Calculated properties

We ran rev-vdW-DF2//r2SCAN+rVV10 on the reaction MoCp2H2 → C10H11Mo* + H* (by C-H scission; MoCp2H2 = bis(cyclopentadienyl)dihydridomolybdenum) at a full inhibitor layer of butanethiol (bound by BuSH → C4H9S* + ½ H2; 6.1 per nm²), less one molecule per cell, on clean W(110) surface (supercell area of 1.48 nm²) (remark: not checked against measurements; the inhibitors move aside, over an unknown barrier; the reference layer relaxed to a lower form) and found that its energy of the adsorbed products relative to the separated reactants is 0.32 eV. We ran transition-state theory on optB88-vdW//r2SCAN+rVV10 on RuO4 adsorbed on a full inhibitor layer of 1-hexyne (bound by BuCCH → C6H9* + ½ H2; 6.3 per nm²), less one molecule per cell, on clean Ru(0001) surface (supercell area of 1.57 nm²) (remark: not checked against measurements; it binds more strongly between the inhibitors; the adsorbed precursor is ionized, so this holds only at about one per cell; with estimated vibrations) and found that its activation energy of non-dissociative desorption at 250 °C (Arrhenius) is 0.76 eV, its decadic logarithm of the molecular desorption rate constant in s⁻¹ at 150 °C is 6.3, its decadic logarithm of the molecular desorption rate constant in s⁻¹ at 250 °C is 8.1 and its decadic logarithm of the molecular desorption rate constant in s⁻¹ at 350 °C is 9.2. We ran HSE06-D3(BJ)//r2SCAN+rVV10 on the reaction MoCl5 → MoCl4* + Cl* at a full inhibitor layer of acetylacetone (enol) (bound by Hacac + OH* → C5H7O2* + H2O; 3.3 per nm²) on a-HfO<sub>2</sub> with an OH site density of 6.7 sites/nm² (supercell area of 1.19 nm²) (remark: not checked against measurements; in the adsorbed product the ligand only bridges to the surface; one patch of a glass that a learned potential made) and found that its energy of the adsorbed products relative to the separated reactants is 0.16 eV. When the reaction O-H* + Ta(NtBu)(NMe2)3 → O-Ta(NtBu)(NMe2)2* + HNMe2 (Ta(NtBu)(NMe2)3 = (tert-butylimido)tris(dimethylamido)tantalum) at a full inhibitor layer of (dimethylamino)trimethylsilane (bound by SiMe3(NMe2) + H* → SiC3H9* + C2H7N; 2.8 per nm²) on a-SiO<sub>2</sub> with an OH site density of 4.1 sites/nm² (supercell area of 1.45 nm²) is calculated with optB88-vdW//r2SCAN+rVV10 (remark: not checked against measurements; one patch of a glass that a learned potential made; the slab has a lower form), the energy of the adsorbed products relative to the separated reactants is 0.31 eV and the reaction energy between isolated reactants and isolated products is 0.64 eV. We ran optB88-vdW//r2SCAN+rVV10 on the reaction Mo(CO)6 → Mo(CO)5* + CO* at a full inhibitor layer of 1-hexyne (bound by BuCCH → C6H9* + ½ H2; 5.6 per nm²) on bare TiN(100) surface (supercell area of 1.78 nm²) (remark: not checked against measurements; from a constrained structure, not a true saddle; its electronic state is in doubt; the inhibitors move aside, over an unknown barrier) and found that its activation energy E<sub>a</sub> referenced to the adsorbed state is 4.27 eV. We ran transition-state theory on r2SCAN+rVV10 on Mo(CO)6 adsorbed on a full inhibitor layer of octylphosphonic acid (bound by OctPO3H2 + NH2* → PC8H18O3* + NH3; 4.3 per nm²) on amorphous Si3N4 with 4.3 NH2 and 4.3 NH per nm² (1.16 nm² cell, gas at 10 Pa) (remark: not checked against measurements; one patch of a glass that a learned potential made; the slab has a lower form; with estimated vibrations) and found that its log₁₀ of the equilibrium fractional surface coverage of the undissociated molecule at 250 °C, reactions excluded is -8.7. We ran r2SCAN+rVV10 on the reaction MoO2(acac)2 → C10H13MoO6* + H* (by C-H scission; MoO2(acac)2 = bis(acetylacetonato)dioxomolybdenum) on clean Cu(111) surface (supercell area of 1.48 nm²) (remark: not checked against measurements) and found that its energy of the adsorbed products relative to the separated reactants is -2.18 eV. We ran HSE06-D3(BJ)//r2SCAN+rVV10 on the reaction Ru(tmm)(CO)3 → Ru(tmm)(CO)2* + CO (Ru(tmm)(CO)3 = tricarbonyl(trimethylenemethane)ruthenium) at a full inhibitor layer of (dimethylamino)trimethylsilane (bound by SiMe3(NMe2) + H* → SiC3H9* + C2H7N; 2.7 per nm²), less one molecule per cell, on OH-terminated a-MoO<sub>3</sub> (4.1 OH/nm²) as a model for molybdenum native oxide (supercell area of 1.46 nm²) (remark: not checked against measurements; from a constrained structure, not a true saddle; one patch of a glass that a learned potential made) and found that its inhibitor-induced shift in transition-state energy (inhibited minus uninhibited surface, each at its best site) is 0.28 eV. When the reaction Ru(EtCp)2 → C14H17Ru* + H* (by C-H scission, on the surface's metal atoms; Ru(EtCp)2 = bis(ethylcyclopentadienyl)ruthenium) at a full inhibitor layer of butanethiol (bound by BuSH → C4H9S* + ½ H2; 5.0 per nm²), less one molecule per cell, on Mo(110), with half a layer of O in threefold hollows (2×1) (1.82 nm² cell, gas at 10 Pa) is calculated with transition-state theory on optB88-vdW//r2SCAN+rVV10 (remark: not checked against measurements; an unconfirmed saddle; assumes that the H is carried off; the reference layer relaxed to a lower form; with estimated vibrations), the log10(net TOF / s⁻¹) at 150 °C, without competing reactions is -17.3, the log10(net TOF / s⁻¹) at 250 °C, without competing reactions is -14.3 and the log10(net TOF / s⁻¹) at 350 °C, without competing reactions is -12.1. We ran transition-state theory on rev-vdW-DF2//r2SCAN+rVV10 on MoCl5 adsorbed on a full inhibitor layer of butanal (bound by butanal → C4H7O* + ½ H2; 6.1 per nm²), less one molecule per cell, on clean Co(0001) surface (supercell area 1.47 nm², p<sub>gas</sub> = 10 Pa) (remark: not checked against measurements; it binds more strongly between the inhibitors; the adsorbed precursor is ionized, so this holds only at about one per cell; the inhibitors move aside, over an unknown barrier; the reference layer relaxed to a lower form; with estimated vibrations) and found that its log₁₀ of the equilibrium fractional surface coverage of the undissociated molecule at 400 °C, reactions excluded is -5.8. We ran HSE06-D3(BJ)//r2SCAN+rVV10 on H2O adsorbed on a full inhibitor layer of butylphosphonic acid (bound by BuPO3H2 + OH* → PC4H10O3* + H2O; 5.4 per nm²) on a-Al<sub>2</sub>O<sub>3</sub> with an OH site density of 7.2 sites/nm² (supercell area of 1.11 nm²) (remark: r2SCAN+rVV10 missed its lab check on layers' densities and losses; one patch of a glass that a learned potential made; the reference surface relaxed to a lower form; the slab has a lower form) and found that its molecular adsorption energy, E(surface + molecule) − E(surface) − E(molecule) is -0.35 eV.